Simulation summary

Q: What does PBEsol ΔSCF on r²SCAN+rVV10 geometries give for a surface Ga atom (bonded to 4 N, and to Al of the adsorbate; 1.1 Å below the adsorbate-free surface's top heavy atom) beside reacted AlMe3 (split into CH3Al (on Ga and N) and 2 × CH3 (on Ga)) on pristine GaN (10-10) facet (coverage 1.01 per nm²) (remark: its lab check passed, but had no case like this; other products may be lower)?
A: The Ga 2p3/2 chemical shift referenced to the substrate's own Ga 2p3/2 line is 0.20 eV.